Calculated properties

We ran r2SCAN on an O atom (bonded to 2 In and 1 Ga; 3.15 Å from the defect) at an O vacancy holding one H (charge +1; as H on metal; the missing O was bonded to 3 In; nearest metals In at 2.1 Å, In at 2.2 Å, In at 2.9 Å, In at 3.7 Å and In at 3.7 Å) in amorphous In-Ga-Zn oxide (In:Ga:Zn = 4:1:1) (remark: such values missed their lab check; a learned potential made the glass) and found that its ¹⁷O quadrupole coupling constant (C_Q) is 4.03 MHz and its asymmetry parameter η of the electric field gradient tensor is 0.86.